At the RPBE ΔSCF on r2SCAN+rVV10 geometries level, a surface Ru atom (bonded to O and 9 Ru, and to O of the adsorbate; 1.1 Å below the adsorbate-free surface's top heavy atom; one of 2 alike) beside intact adsorbed HCHO on (0001) face of ruthenium with 25% of its hcp hollows filled by oxygen in a 2×2 superstructure (adsorption density 0.99 nm⁻²) shows a Ru 3d5/2 core-level binding energy relative to EF (calibrated against one experimental peak) of 280.27 eV and a Ru 3d5/2 CLS relative to the substrate component of 0.27 eV.

At the RPBE ΔSCF on r2SCAN+rVV10 geometries level, a surface Ru atom (bonded to 6 Al and 4 Ru, and to 2 C and Co of the adsorbate; 0.2 Å above the adsorbate-free surface's top heavy atom) beside intact adsorbed dicobalt hexacarbonyl tert-butylacetylene on bare (110) face of RuAl (adsorption density 1.00 nm⁻²) (remark: its lab check passed, but had no case like this; its calibration, in a metal, may not carry over; at best metastable, as a reacted form is lower) shows a Ru 3d5/2 core-level binding energy relative to EF (calibrated against one experimental peak) of 279.34 eV.